First-principles data

| Compound | System | Theory | Remark | Co 2p3/2 binding energy (referenced to the Fermi level, calibrated to one measured line) [eV] |
|---|---|---|---|---|
| clean Co(0001) surface | surface Co atom (bonded to 9 Co, and to S of the adsorbate; 0.1 Å above the adsorbate-free surface's top heavy atom; one of 2 alike) beside intact adsorbed H2S, coverage 1.19 per nm² | PBEsol ΔSCF on r²SCAN+rVV10 geometries | its calibration, in a metal, may not carry over; at best metastable, as a reacted form is lower; about the mean of a spin-split line | 778.21 |
| adsorbate-free CoSi₂(111) cut to expose an intact Si-Co-Si sandwich layer | surface Co atom (bonded to 7 Si, and to P of the adsorbate; 2.0 Å below the adsorbate-free surface's top heavy atom) beside reacted PCl3 (split into P (on Co and Si), 2 × Cl (on Si) and Cl (on Co and Si)), coverage 0.91 per nm² | RPBE ΔSCF on r²SCAN+rVV10 geometries | its lab check passed, but had no case like this; its calibration, in a metal, may not carry over; other products may be lower | 778.53 |